Calculated properties

H-Ge(110) surface with each top Ge atom singly terminated, etch step (*Ge)(*GeH)Ge(OH)2 + H2O(g) + H2O(g) → (*Ge)Ge(OH)3 + *GeH2 + H2O(g) (H2O breaking the Ge-Ge chain bond, with a second H2O as the proton's relay; once the site has reacted with 1 H2O), 1.36 nm² cell
functional: HSE06-D3(BJ)//r²SCAN+rVV10
remark: r2SCAN+rVV10 missed its lab check on barriers; a higher saddle may lie on the way; the saddle covers only a later part of the step; the saddle covers only part of the step
reverse barrier (from the adsorbed products): 0.77 eV

clean GaP(110) surface, etch step CF4(g) → CF3 (near the surface, with no covalent bond to it) + F (on 1 Ga) (CF4 breaking its C-F bond), 1.25 nm² cell
functional: r²SCAN+rVV10
remark: not checked against measurements; a spin crossing wasn't calculated; its electronic state is in doubt
reverse barrier: 0.25 eV

Si dangling bond back-bonded to three N atoms near the interface of Si₃N₄ on the polar faces of Al₀.₂₅Ga₀.₇₅N, 5.1 Å into the amorphous Si3N4 from interface 2, the N face, (000-1), of Al0.25Ga0.75N against Si3N4, total charge 0, reaction: Si• + NH3 → Si-NH2 + H
functional: HSE06 hybrid DFT
remark: one path at one site in one model; the bonds that change differ from those named; an end point may not be fully relaxed; not checked against measurements
reverse barrier: 0.22 eV

As dangling-bond centre with one As, one Ga and one In neighbour near the interface of Al₂O₃ and As-terminated In₀.₅Ga₀.₅As(001), 1.4 Å into the In0.5Ga0.5As from interface 2, the lower As-terminated (001) face of In0.5Ga0.5As against Al2O3, total charge 0, reaction: among the atoms of As-H + HF, a step that breaks As-H, As-H and Al-F and forms As-F and H-H
functional: HISS
remark: one path at one site in one model; a more direct path may be much lower; an end point may not be fully relaxed; more than one step, with one saddle converged; the path dips below its end; not checked against measurements
reverse barrier: 0.21 eV

NH₂/NH-terminated β-Si₃N₄(0001) (6.0 and 6.0 nm⁻², respectively), reaction N-SiH3* + N2H4 → N-SiH2(NHNH2)* + H2 (co-reactant's ligand exchange; following N-H* + SiH3(NiPr2) → N-SiH3* + HNiPr2; the grafted Si is bonded to one NH of the surface), 1.50 nm² cell
functional: HSE06-D3(BJ)//r²SCAN+rVV10 with a CCSD(T) cluster correction
remark: r2SCAN+rVV10 missed its lab check on barriers; a higher saddle may lie on the way; the saddle covers only a later part of the step; the saddle covers only part of the step
reverse barrier (from the adsorbed products): 1.63 eV

hydroxylated m-HfO₂(-111) with 2.3 terminal and 2.3 bridging OH per nm², reaction O-H* + O-SiH(NMe2)2* → (O)2SiH(NMe2)* + HNMe2 (later ligand exchange; following O-H* + SiH(NMe2)3 → O-SiH(NMe2)2* + HNMe2; the grafted Si is bonded to one O of the surface), 1.31 nm² cell
functional: HSE06-D3(BJ)//r²SCAN+rVV10
remark: r2SCAN+rVV10 missed its lab check on barriers; a higher saddle may lie on the way; other bonds change too; the by-product is still bonded
reverse barrier (from the adsorbed products): 0.15 eV

Si3≡C• adatom over a second-layer C near the polar-face SiO₂/4H-SiC interface, 0.5 Å into the amorphous SiO2 from interface 1, the Si face, (0001), of 4H-SiC against SiO2, total charge 0, reaction: among the atoms of C• + H2O, a step that breaks Si-C and O-H and forms C-H
functional: LC-ωPBE
remark: one path at one site in one model; a more direct path may be much lower; not checked against measurements
reverse barrier: 3.49 eV

α-Al₂O₃ (0001), clean surface, ligand transfer O* + BF3 → O-BF2* + F*, which hands F to a top Al atom (originally bonded to 3 O), 1.37 nm² cell
functional: RPBE//r²SCAN+rVV10
remark: not checked against measurements; other bonds change too
reverse barrier: 0.84 eV

dimer-reconstructed Si(100)-(2×1) surface with each dimer atom capped by one Cl, etch step Cl(g) → Cl (on its neighbour Si), with none of the surface's bonds parted (the first reaction of Cl• near the Si-Si back bond of (*O)(*Si)(*SiCl)SiCl; O inserted in one of its back bonds), 1.18 nm² cell
functional: HSE06-D3(BJ)//r²SCAN+rVV10
remark: this method missed its lab check on barriers; a structure isn't fully relaxed; another bond may react more easily; its electronic state is in doubt; semilocal DFT tends to lower or remove radicals' barriers; the etchant has already bound at the start; the path was followed in a higher electronic state; the saddle covers only part of the step; the saddle may be that of another motion
reverse barrier: 0.25 eV

OH-covered a-Ta₂O₅ with 4.7 OH nm⁻², reaction O-Zr(NEtMe)3* + H2O → O-Zr(NEtMe)2(OH)* + HNEtMe (co-reactant's ligand exchange; following O-H* + Zr(NEtMe)4 → O-Zr(NEtMe)3* + HNEtMe; the grafted Zr is bonded to one O and one OH of the surface), 1.27 nm² cell
functional: RPBE//r²SCAN+rVV10
remark: r2SCAN+rVV10 missed its lab check on barriers; a barrierless path may exist; a higher saddle may lie on the way; a lower path may exist; one patch of a glass that a learned potential made; other bonds change too; the saddle covers only a later part of the step; the saddle covers only part of the step
reverse barrier (from the adsorbed products): 0.23 eV

pristine In₀.₅Ga₀.₅As(110), etch step *InCl + HCl(g) → *InCl-Cl + H (on 1 As) (HCl splitting its H-Cl bond; once the site has reacted with 1 HCl), 1.46 nm² cell
functional: r²SCAN+rVV10
remark: not checked against measurements; a higher saddle may lie on the way; other bonds change too; the alloy is an ordered stand-in; the product isn't quite the equation's; the saddle covers only a later part of the step; the saddle covers only part of the step
reverse barrier: 0.62 eV

an O vacancy near the interface of SiO2 on Si(001) (model 3), 2.0 Å into the amorphous SiO2 from interface 1, total charge +1, reaction: among the atoms of Si-H-Si, a step that breaks Si-H and forms Si-Si and O-H
functional: HSE06 hybrid DFT
remark: one path at one site in one model; a more direct path may be much lower; the products have a lower arrangement; not checked against measurements
reverse barrier: 1.78 eV